We ran r2SCAN on orthorhombic barium titanate (+1.8% shear, axes [001] and [010]) (remark: doubtful) and found that its hole eff. mass (directional harmonic avg.) is 1.282 m_e.

We ran AM05 on LaScAl2O6 in P4/mmm (+2.25% shear strain between [100] and [001]) and found that its hole eff. mass (directional harmonic avg.) is 0.768 m_e, its energy relative to the unstrained structure is 2.103 meV per atom and its shear stress component is 2.976 GPa.

When orthorhombic Cl₂F₃ISi in Cmce, No. 64 (at 0.5 GPa) is calculated with r²SCAN+D4+SOC, the hole eff. mass (directional harmonic avg.) is 1.325 m_e.

We ran SG4 on tetragonal Bi₂Ca₅OSe in P4/mmm, No. 123 and found that its hole eff. mass (directional harmonic avg.) is 0.160 m_e, its Hill-averaged shear modulus G_H is 31.31 GPa, its E_VRH is 77.25 GPa, its C11 is 96.51 GPa and its C12 is 24.47 GPa.

We ran LAK on Cs3NbO4 in Imm2 (remark: doubtful) and found that its hole eff. mass (directional harmonic avg.) is 4.888 m_e.

We ran vdW-DF2 on monoclinic As₂O₈PbTi in C2/m, No. 12 ((010) in-plane biaxial strain of +4.5%, no out-of-plane cell relaxation) (remark: doubtful) and found that its hole eff. mass (directional harmonic avg.) is 2.458 m_e.

We ran SCAN+rVV10 on orthorhombic SnO (tin monoxide) in Pca2₁, No. 29 (-1.5% strain applied along the [100] axis) and found that its hole eff. mass (directional harmonic avg.) is 0.849 m_e, its median optical excitation energy is 4.454 eV, its energy relative to the unstrained structure is 1.344 meV per atom and its uniaxial stress σ (positive in tension) is -1.151 GPa.

We ran SCAN on hexagonal O₃PdSr in P6₃/mmc, No. 194 and found that its hole eff. mass (directional harmonic avg.) is 2.139 m_e.

We ran TASK on Cs2AuSb in Cmcm and found that its hole eff. mass (directional harmonic avg.) is 1.543 m_e.

When PbZn4S5 in I-4m2 is calculated with r2SCAN, the hole eff. mass (directional harmonic avg.) is 0.449 m_e.

We ran PBEsol on rhombohedral I₆InK₂Sc in R3, No. 146 and found that its hole eff. mass (directional harmonic avg.) is 0.932 m_e.

When BaPb2Te3 in P-3m1 is calculated with r2SCAN, the hole eff. mass (directional harmonic avg.) is 0.415 m_e.

We ran r²SCAN+D3(BJ)-ATM on C22H18N4O6S2 in P21/c (+1% uniaxial strain along [100]) and found that its hole eff. mass (directional harmonic avg.) is 4.818 m_e, its energy relative to the unstrained structure is 0.103 meV per atom and its uniaxial stress σ (positive in tension) is 0.315 GPa.

When rhombohedral HNbSSe in R3m, No. 160 (-4.5% strain along [112̄0], no Poisson relaxation) is calculated with r2SCAN, the hole eff. mass (directional harmonic avg.) is 0.707 m_e.

We ran SCC-DFTB+LJ (tight binding) on triclinic C₂₀H₁₄N₄ in P1̄, No. 2 (at 1.5 GPa) (remark: doubtful) and found that its hole eff. mass (directional harmonic avg.) is 7.183 m_e.

We ran TASK on orthorhombic Li₂Rb₂Te₄Zr in C222, No. 21 and found that its hole eff. mass (directional harmonic avg.) is 0.700 m_e.

When SnPt3S8 in C2/m (+2.4% biaxial strain in the (100) plane) is calculated with GLLB-SC, the hole eff. mass (directional harmonic avg.) is 0.863 m_e.

We ran PBEsol on trigonal Mg₂S₄Si in P3̄m1, No. 164 and found that its hole eff. mass (directional harmonic avg.) is 2.438 m_e, its Hill-averaged shear modulus G_H is 27.47 GPa, its E_VRH is 70.93 GPa, its C11 is 80.64 GPa and its C12 is 40.94 GPa.

We ran r2SCAN on Cu4ScInAl2S4Se4 in C2 (+2% biaxial strain in the (100) plane) and found that its hole eff. mass (directional harmonic avg.) is 1.218 m_e, its energy relative to the unstrained structure is 5.806 meV per atom and its average in-plane stress (σ_xx + σ_yy)/2 (tensile > 0) is 2.277 GPa.

When beta-Y2NCl3 in C2/m (+2.4% uniaxial strain along [010]) is calculated with r2SCAN, the hole eff. mass (directional harmonic avg.) is 2.620 m_e, the energy relative to the unstrained structure is 3.374 meV per atom and the uniaxial stress σ (positive in tension) is 2.021 GPa.

We ran r²SCAN+D3(BJ) on 1T-hafnium diselenide (-1.5% strain applied along the [0001] axis) and found that its hole eff. mass (directional harmonic avg.) is 0.495 m_e, its energy relative to the unstrained structure is 0.783 meV per atom and its uniaxial stress σ (positive in tension) is -0.615 GPa.

When C14H14Cl2ZnN2O in P-1 is calculated with rVV10 (remark: doubtful), the hole eff. mass (directional harmonic avg.) is 2.039 m_e.

When triclinic C₄H₄N₂O₃ in P1̄, No. 2 (at 1.5 GPa) is calculated with rVV10 (remark: doubtful), the hole eff. mass (directional harmonic avg.) is 3.284 m_e.

When In2Si2O7 in Fd-3m (+2% biaxial strain in the (001) plane, other dimensions held) is calculated with PBEsol (remark: doubtful), the hole eff. mass (directional harmonic avg.) is 1.609 m_e.

We ran SCAN+rVV10 on tetragonal Al₃As₂CuSe₂ in P4̄m2, No. 115 and found that its hole eff. mass (directional harmonic avg.) is 0.465 m_e.

We ran r²SCAN+rVV10 on HfO2 in P42/nmc (remark: doubtful) and found that its hole eff. mass (directional harmonic avg.) is 1.217 m_e.

We ran LDA on monoclinic Al₂N₄SnZn in Pm, No. 6 and found that its hole eff. mass (directional harmonic avg.) is 0.621 m_e.

When tetragonal STe₆Zn₇ in I4̄m2, No. 119 is calculated with PBEsol, the hole eff. mass (directional harmonic avg.) is 0.201 m_e.

We ran r²SCAN+rVV10 on trigonal Pt₂S₁₀Sn₂Ti in P3m1, No. 156 (remark: doubtful: the gap is so narrow that the bands may be inverted) and found that its hole eff. mass (directional harmonic avg.) is 1.527 m_e.

When monoclinic C₈H₁₀ in P2₁/c, No. 14 (at 3 GPa) is calculated with r²SCAN+D3(BJ) (remark: doubtful), the hole eff. mass (directional harmonic avg.) is 3.474 m_e.

When cubic LiRuSiV in F4̄3m, No. 216 is calculated with r2SCAN, the hole eff. mass (directional harmonic avg.) is 0.707 m_e, the Hill-averaged shear modulus G_H is 99.70 GPa, the E_VRH is 254.5 GPa, the C11 is 270.6 GPa and the C12 is 149.3 GPa.

When triclinic Ag₃AuHg₂O₈ in P1̄, No. 2 is calculated with PBEsol, the hole eff. mass (directional harmonic avg.) is 2.677 m_e.